[ωB97M-V/SMD//B3LYP-D4] the second intermediate in the aqueous cleavage of the Si-N bond of Si(NH2)3-NHSiH3 (a cluster model of silicon nitride) by F⁻, 3 further explicit waters, etchant at 1 mol/L, associative path; at this point: adduct: Si-N Wiberg bond order (bond to the leaving group) = 0.38, intrinsic atomic orbital charge on the central Si = 1.76 e, intrinsic atomic orbital charge on the leaving N = -0.97 e, Si-F Wiberg bond order (new bond) = 0.47
[ωB97M-V/SMD//B3LYP-D4] TS3 (Si–N bond cleavage, Si nitride model cluster Si(NH2)2F-NHSiH3, aqueous NH2O⁻ etchant), 3 further explicit waters, etchant at 1 mol/L, associative path; at this point: Si-O forms: Si-N Wiberg bond order (bond to the leaving group) = 0.68, intrinsic atomic orbital charge on the central Si = 1.78 e, intrinsic atomic orbital charge on the leaving N = -1.20 e, Si-O Wiberg bond order (forming bond) = 0.13
[ωB97M-V/SMD//B3LYP-D4] third transition state in the aqueous cleavage of the Si-N bond of Si(OSiH3)(NH2)2-NHSiH3 (a cluster model of silicon oxynitride) by water (helped by H3PO4), 3 further explicit waters, etchant at 1 mol/L, associative path; at this point: Si-O forms: Si-N Wiberg bond order (bond to the leaving group) = 0.74, intrinsic atomic orbital charge on the central Si = 1.78 e, intrinsic atomic orbital charge on the leaving N = -1.18 e, Si-O Wiberg bond order (forming bond) = 0.11
[ωB97M-V/SMD//B3LYP-D4] fourth intermediate in the aqueous cleavage of the Si-N bond of Si(NH2)2F-NH2 (a cluster model of silicon nitride) by water (helped by H3PO4), 3 further explicit waters, etchant at 1 mol/L, associative path; at this point: adduct: Si-N Wiberg bond order (bond to the leaving group) = 0.59, intrinsic atomic orbital charge on the central Si = 1.89 e, intrinsic atomic orbital charge on the leaving N = -0.83 e, Si-O Wiberg bond order (new bond) = 0.82
[ωB97M-V/SMD//B3LYP-D4] fifth transition state in the aqueous cleavage of the Si-N bond of Si(NH2)3-NHSi(CH3)3 (a cluster model of SiCN) by water (helped by H3PO4), 3 further explicit waters, etchant at 1 mol/L, associative path; at this point: H transfer (remark: the vibrations don't confirm a saddle): Si-N Wiberg bond order (bond to the leaving group) = 0.73, intrinsic atomic orbital charge on the central Si = 1.72 e, intrinsic atomic orbital charge on the leaving N = -1.18 e
[ωB97M-V/SMD//B3LYP-D4] intermediate in the aqueous cleavage of the Si-N bond of Si(OH)3-NH2 (a cluster model of silicon nitride) by F⁻, no further explicit waters, etchant at 1 mol/L, associative path; at this point: adduct: Si-N Wiberg bond order (bond to the leaving group) = 0.34, intrinsic atomic orbital charge on the central Si = 1.83 e, intrinsic atomic orbital charge on the leaving N = -0.78 e, Si-F Wiberg bond order (new bond) = 0.46
[ωB97M-V/SMD//B3LYP-D4] the first transition state in the aqueous cleavage of the Si-N bond of Si(NH2)3-NHSiH3 (a cluster model of silicon nitride) by HCl, 3 further explicit waters, etchant at 1 mol/L, its parts already together, associative path; at this point: Si-Cl forms: Si-N Wiberg bond order (bond to the leaving group) = 0.51, intrinsic atomic orbital charge on the central Si = 1.68 e, intrinsic atomic orbital charge on the leaving N = -0.94 e, Si-Cl Wiberg bond order (forming bond) = 0.27
[ωB97M-V/SMD//B3LYP-D4] seventh transition state in the aqueous cleavage of the Si-N bond of Si(NH2)2(OH)-NHSiH3 (a cluster model of silicon nitride) by HF, 3 further explicit waters, etchant at 1 mol/L, associative path; at this point: Si-N breaks: Si-N Wiberg bond order (bond to the leaving group) = 0.18, intrinsic atomic orbital charge on the central Si = 1.83 e, intrinsic atomic orbital charge on the leaving N = -0.98 e
[ωB97M-V/SMD//B3LYP-D4] third transition state in the aqueous cleavage of the Si-N bond of Si(NH2)2F-NHSiH3 (a cluster model of silicon nitride) by F⁻, 2 further explicit waters, etchant at 1 mol/L, associative path; at this point: Si-F forms: Si-N Wiberg bond order (bond to the leaving group) = 0.67, intrinsic atomic orbital charge on the central Si = 1.80 e, intrinsic atomic orbital charge on the leaving N = -1.20 e, Si-F Wiberg bond order (forming bond) = 0.17
[ωB97M-V/SMD//B3LYP-D4] first TS of Si-N bond scission by the HF2⁻ ion in aqueous solution (Si(NH2)(OH)2-NH2 cluster model of silicon nitride), 3 further explicit waters, etchant at 1 mol/L, associative path; at this point: Si-F forms: Si-N Wiberg bond order (bond to the leaving group) = 0.83, intrinsic atomic orbital charge on the central Si = 1.87 e, intrinsic atomic orbital charge on the leaving N = -1.02 e, Si-F Wiberg bond order (forming bond) = 0.14
[ωB97M-V/SMD//B3LYP-D4] the second transition state in the aqueous cleavage of the Si-N bond of Si(NH2)2-NH in the ring Si(NH2)2NH(SiH2NH)2 (a cluster model of silicon nitride) by water, 3 further explicit waters, in pure water, associative path; at this point: H transfer: Si-N Wiberg bond order (bond to the leaving group) = 0.52, intrinsic atomic orbital charge on the central Si = 1.73 e, intrinsic atomic orbital charge on the leaving N = -1.05 e
[ωB97M-V/SMD//B3LYP-D4] fourth transition state in the aqueous cleavage of the Si-N bond of Si(NH2)2F-NHSiH3 (a cluster model of silicon nitride) by acid hydrolysis with H3O⁺, 1 further explicit water, etchant at 1 mol/L, associative path; at this point: Si-N breaks: Si-N Wiberg bond order (bond to the leaving group) = 0.06, intrinsic atomic orbital charge on the central Si = 1.91 e, intrinsic atomic orbital charge on the leaving N = -1.02 e
[ωB97M-V/SMD//B3LYP-D4] fifth transition state in the aqueous cleavage of the Si-N bond of Si(NH2)F2-NHSiH3 (a cluster model of silicon nitride) by acid hydrolysis with H3O⁺, 3 further explicit waters, etchant at 1 mol/L, associative path; at this point: Si-N breaks and H transfer: Si-N Wiberg bond order (bond to the leaving group) = 0.05, intrinsic atomic orbital charge on the central Si = 1.96 e, intrinsic atomic orbital charge on the leaving N = -1.02 e
[ωB97M-V/SMD//B3LYP-D4] the first transition state in the aqueous cleavage of the Si-N bond of Si(NHSiH3)2F-NHSiH3 (a cluster model of silicon nitride) by H2F3⁻, 3 further explicit waters, etchant at 1 mol/L, associative path; at this point: Si-F forms and H transfer: Si-N Wiberg bond order (bond to the leaving group) = 0.78, intrinsic atomic orbital charge on the central Si = 1.83 e, intrinsic atomic orbital charge on the leaving N = -1.19 e, Si-F Wiberg bond order (forming bond) = 0.10
[ωB97M-V/SMD//B3LYP-D4] second transition state for Si–N bond cleavage by aqueous F⁻ in the SiCN cluster model Si(NH2)3-N(CH3)SiH3, 3 further explicit waters, etchant at 1 mol/L, associative path; at this point: H transfer: Si-N Wiberg bond order (bond to the leaving group) = 0.46, intrinsic atomic orbital charge on the central Si = 1.73 e, intrinsic atomic orbital charge on the leaving N = -0.88 e
[ωB97M-V/SMD//B3LYP-D4] aqueous-phase SiF3-NHSi(OH)3, reactant state, dash marks the bond to be attacked: Si-N Wiberg bond order (bond to the leaving group) = 0.84, intrinsic atomic orbital charge on the central Si = 2.09 e, intrinsic atomic orbital charge on the leaving N = -1.24 e, HOMO energy = -10.990 eV, LUMO energy (may be a diffuse state) = 0.519 eV
[ωB97M-V/SMD//B3LYP-D4] the second transition state in the aqueous cleavage of the Si-N bond of Si(OPO(OH)2)(OH)2-NHSiH3 (a cluster model of nitride in phosphoric acid) by water (helped by H3PO4), 3 further explicit waters, etchant at 1 mol/L, associative path; at this point: H transfer: Si-N Wiberg bond order (bond to the leaving group) = 0.44, intrinsic atomic orbital charge on the central Si = 1.87 e, intrinsic atomic orbital charge on the leaving N = -0.93 e
[ωB97M-V/SMD//B3LYP-D4] the intermediate in the aqueous cleavage of the Si-N bond of Si(NH2)(OH)2-N(SiH3)2 (a cluster model of silicon nitride) by F⁻, 3 further explicit waters, etchant at 1 mol/L, associative path; at this point: adduct: Si-N Wiberg bond order (bond to the leaving group) = 0.67, intrinsic atomic orbital charge on the central Si = 1.82 e, intrinsic atomic orbital charge on the leaving N = -1.33 e, Si-F Wiberg bond order (new bond) = 0.44
[ωB97M-V/SMD//B3LYP-D4] the intermediate in the aqueous cleavage of the Si-N bond of Si(OSiH3)3-NHSiH3 (a cluster model of silicon oxynitride) by acid hydrolysis with H3O⁺, 3 further explicit waters, etchant at 1 mol/L, associative path; at this point: adduct: Si-N Wiberg bond order (bond to the leaving group) = 0.43, intrinsic atomic orbital charge on the central Si = 1.87 e, intrinsic atomic orbital charge on the leaving N = -0.93 e
[ωB97M-V/SMD//B3LYP-D4] the second intermediate in the aqueous cleavage of the Si-N bond of Si(NH2)2(OH)-NHSiH3 (a cluster model of silicon nitride) by acid hydrolysis with H3O⁺, no further explicit waters, etchant at 1 mol/L, associative path; at this point: adduct: Si-N Wiberg bond order (bond to the leaving group) = 0.44, intrinsic atomic orbital charge on the central Si = 1.79 e, intrinsic atomic orbital charge on the leaving N = -0.93 e
[ωB97M-V/SMD//B3LYP-D4] the intermediate in the aqueous cleavage of the Si-N bond of Si(CH3)3-NHSiH3 (a cluster model of SiCN) by acid hydrolysis with H3O⁺, 3 further explicit waters, etchant at 1 mol/L, associative path; at this point: adduct: Si-N Wiberg bond order (bond to the leaving group) = 0.36, intrinsic atomic orbital charge on the central Si = 1.47 e, intrinsic atomic orbital charge on the leaving N = -0.94 e, Si-O Wiberg bond order (new bond) = 0.35
[ωB97M-V/SMD//B3LYP-D4] the second intermediate in the aqueous cleavage of the Si-N bond of Si(OH)3-N(SiH3)2 (a cluster model of silicon nitride) by HF with acetic acid, 3 further explicit waters, etchant at 1 mol/L, its parts already together, associative path; at this point: adduct: Si-N Wiberg bond order (bond to the leaving group) = 0.42, intrinsic atomic orbital charge on the central Si = 1.88 e, intrinsic atomic orbital charge on the leaving N = -1.10 e, Si-F Wiberg bond order (new bond) = 0.48
[ωB97M-V/SMD//B3LYP-D4] the fourth intermediate in the aqueous cleavage of the Si-N bond of Si(NH2)2(OH)-N(SiH3)2 (a cluster model of silicon nitride) by HF, 3 further explicit waters, etchant at 1 mol/L, associative path; at this point: adduct: Si-N Wiberg bond order (bond to the leaving group) = 0.46, intrinsic atomic orbital charge on the central Si = 1.80 e, intrinsic atomic orbital charge on the leaving N = -1.13 e, Si-F Wiberg bond order (new bond) = 0.50
[ωB97M-V/SMD//B3LYP-D4] the sixth transition state in the aqueous cleavage of the Si-N bond of Si(NH2)2(OH)-NHSiH3 (a cluster model of silicon nitride) by H2SO4, 3 further explicit waters, etchant at 1 mol/L, its parts already together, associative path; at this point: Si-N breaks: Si-N Wiberg bond order (bond to the leaving group) = 0.11, intrinsic atomic orbital charge on the central Si = 1.81 e, intrinsic atomic orbital charge on the leaving N = -1.00 e